[DFT-r2SCAN] VCaRbI5Cl (P1): formation energy = -1.56 eV per atom
[revTPSS] intermetallic LaPdRh3Hg (R3m): formation energy = -0.32 eV per atom
[DFT-HSE06] Sr4Ba4Si3Ge (P-43m): formation energy = -0.41 eV per atom
[DFT-r2SCAN] In2GaAlTe4 (C2): formation energy = -0.35 eV per atom
[DFT-r2SCAN] Ca2MgV2O8 (calcium magnesium vanadium oxide) (R-3m): formation energy = -2.92 eV per atom
[DFT-PBEsol] Cd3SbBr3 (Pm-3m): formation energy = -0.55 eV per atom
[r²SCAN+rVV10] Mn2GeI6 (P-31m) (remark: not the ground state): formation energy = -0.93 eV per atom
[rev-vdW-DF2] PtTi2S4Se2 (Cm): formation energy = -1.02 eV per atom
[r²SCAN+D3(BJ)-ATM] Y3PtZn3Si2 (P-62m): formation energy = -0.85 eV per atom
[DFT-r2SCAN] YLu3W4N12 (yttrium lutetium tungsten nitride) (C2): formation energy = -1.21 eV per atom
[r²SCAN+D4] ordered InP0.4As0.6 (I-4m2): formation energy = -0.37 eV per atom
[MS2] cesium silver bismuth bromide double perovskite (remark: doubtful: it includes the strain energy of another functional's geometry): formation energy = -1.25 eV per atom
[r²SCAN+rVV10] ordered Ba0.25Ca0.75O (Pm-3m) (remark: doubtful: it includes the strain energy of another functional's geometry): formation energy = -3.02 eV per atom
[DFT-PBEsol] Co5NiB2 (cobalt nickel boride) (C2) (remark: doubtful: the cell's symmetry or starting geometry may have kept it from a lower structure): formation energy = -0.20 eV per atom
[DFT-HSE06] intermetallic MnGa (R-3m) (remark: doubtful: it includes the strain energy of another functional's geometry): formation energy = 0.03 eV per atom
[DFT-PBEsol] MgSnFeF6 (magnesium tin iron fluoride) (C2): formation energy = -2.49 eV per atom
[DFT-PBEsol] Cu4Ag2AsPS8 (Pm): formation energy = -0.24 eV per atom
[DFT-r2SCAN] Pd5RuGeSi2 (Amm2): formation energy = -0.52 eV per atom
[DFT-PBEsol] Ba3NiS4 (R-3c): formation energy = -1.62 eV per atom
[r²SCAN+SOC] AuZnGe (gold zinc germanide) (F-43m) (remark: doubtful: it includes the strain energy of another functional's geometry): formation energy = -0.08 eV per atom
[rev-vdW-DF2] Ge4TeSe3 (Pm-3m): formation energy = -0.18 eV per atom
[PET-OMat-S (machine-learned potential)] MnNi2Ga3 (P4/mmm): formation energy = -0.29 eV per atom
[PET-OMat-S (machine-learned potential)] intermetallic U3Ru2RhSn3 (P-6): formation energy = -0.32 eV per atom
[SevenNet-l3i5+D3(BJ) (machine-learned potential)] Rb4KF5 (I4/mmm): formation energy = -2.81 eV per atom
[DFT-HSE06] GaInNAs (R3m) (remark: doubtful: it includes the strain energy of another functional's geometry): formation energy = 0.04 eV per atom
[PET-OMat-S (machine-learned potential)] intermetallic Fe2PdMnCo5 (Cm): formation energy = 0.06 eV per atom
[optB88-vdW] TiHf4SSe9 (Cm), two-dimensional (2D) nanosheet, 1 monolayer (remark: doubtful: it includes the strain energy of another functional's geometry): formation energy = -1.30 eV per atom
[DFT-PBEsol] Cu2SiSeTe2 (Cmc21): formation energy = -0.10 eV per atom
[DFT-r2SCAN] Ru2Co2NiSi10 (ruthenium cobalt nickel silicide) (C2/m): formation energy = -0.38 eV per atom
[PET-OMat-S (machine-learned potential)] intermetallic Mg5Zn (P4/mmm): formation energy = -0.02 eV per atom
[GAM] intermetallic CrRu5Al4 (P4/mmm) (remark: doubtful: it includes the strain energy of another functional's geometry): formation energy = -0.53 eV per atom
[MS1] HgPbSnO2Cl2 (Cm): formation energy = -0.95 eV per atom